[r2SCAN meta-GGA] K2NiF4-type Ca2SiO4 (I4/mmm), (001) surface: surface formation energy = 0.90 J/m^2